{"formula": "monoclinic Zr₃Ta₂Ti₃Si₈ (zirconium tantalum titanium silicide)", "sg": "#6", "case": "neutral Ti vacancy (site 3 of 3), 32-atom cell", "xc": "GGA-PBEsol", "density of states within about 0.4 eV of the Fermi energy [states/eV per atom]": 0.434}